First-principles data

formula  space group  case  functional  remark  result
tetragonal Ni₂MnSc₃  P4/mmm  -  r2SCAN+SOC  -  Mn orbital moment for magnetization along the a axis 0.007 Bohr magnetons; Ni orbital moment for magnetization along the a axis 0.018 Bohr magnetons; Mn orbital magnetic moment (spin quantization axis along c) 0.012 Bohr magnetons
monoclinic Sn₂HgBr₄  Cc  -  r2SCAN+rVV10  -  principal component of the electric field gradient at the mercury site 4.11 ×10²¹ V/m²; EFG asymmetry parameter η at the Hg site 0.87; magnitude of the Hg quadrupole coupling constant 38.5 MHz; highest-frequency Hg NQR line 21.5 MHz
Bi4SnTe7  P-3m1  -  HSE06+SOC  -  thermopower S (undoped, a direction, 300 K) 39 μV K⁻¹; thermopower S (undoped, a direction, 600 K) -14 μV K⁻¹; thermopower S (undoped, a direction, 900 K) -43 μV K⁻¹; Sc (undoped, 300 K) 353 μV K⁻¹; Sc (undoped, 600 K) 266 μV K⁻¹; Sc (undoped, 900 K) 197 μV K⁻¹
trigonal Bi₂EuCa₂  P3̄m1  -  r2SCAN+SOC  -  Eu orbital magnetic moment (spin quantization axis along c) -0.037 Bohr magnetons; Bi orbital magnetic moment (spin quantization axis along c) 0.006 Bohr magnetons; Bi orbital moment for magnetization along the a axis 0.006 Bohr magnetons
monoclinic VTiRbS₄  Cm  -  r2SCAN+SOC  -  vanadium orbital moment m_orb for the [1 0 0.45] spin direction -0.030 Bohr magnetons
monoclinic NbHf₂C₂  C2/c  -  r2SCAN meta-GGA  -  lowest plasmon energy 19.86 eV; hyperbolic spectral bandwidth Δ(ħω) 0.00 eV
HfNi5  Cmmm  -  r2SCAN meta-GGA  -  T_Curie 118 K; magnetic transition temperature from mean-field theory (MFT) 152 K; Curie–Weiss temperature 148 K; spin-wave stiffness coefficient 605 meV Å²; exchange stiffness constant Aex 4.3 pJ/m
monoclinic AuFeKI₅  C2/c  197Au Mössbauer effect  r2SCAN+rVV10  -  ΔEQ(Au) -3.59 mm/s; principal component of the electric field gradient at the gold site -33.6 ×10²¹ V/m²; EFG asymmetry parameter η at the Au site 0.21
RuAl(110) on Mo-ended Mo2B(001) (CuAl2 structure)  -  -  r2SCAN+rVV10  -  equilibrium wetting angle θeq 26 °
tetragonal IrCaSiN  P4/nmm  -  r2SCAN meta-GGA  -  principal component of the electric field gradient at the iridium site 34.1 ×10²¹ V/m²; EFG asymmetry parameter η at the Ir site 0.00
orthorhombic PdIrGe₂  Pmn2₁  193Ir Mössbauer effect  r2SCAN meta-GGA  -  ΔEQ(Ir) 1.63 mm/s; principal component of the electric field gradient at the iridium site 9.77 ×10²¹ V/m²; EFG asymmetry parameter η at the Ir site 0.72
monoclinic WO₈P₂  C2/m  Cu interstitial (Cuᵢ)  r2SCAN+rVV10 with HSE06 band edges  further charges may be stable  classical electron capture barrier for charge state +2 0.58 eV